Calculated properties

Na3SiH7 [P4/mbm, tetragonal] / PET-MAD-S 1.6 (machine-learned potential) / volume per atom: 10.4 Å^3/atom
Gd2CuO4 [I4/mmm] / PBEsol+DMFT / largest long-lived d-shell local moment in the paramagnetic state: 0.200 μB / highest instantaneous on-site magnetic moment of the d electrons: 0.783 μB / m*/m_band: 1.859